Computed values

Crystal & Space group & Method & Electrons per atom (filled shells, N 2p) & Band centre from the Fermi level (filled shells, N 2p) [eV] \\
\hline
cubic manganese gallium nitride (Mn3GaN) & Pm-3m & DFT (r2SCAN) & 4.4 & -6.14 \\